Simulation summary

tetragonal Al₃Cr(112) (I4/mmm, No. 139) | DFT (r2SCAN) | surface formation energy 1.34 J m-2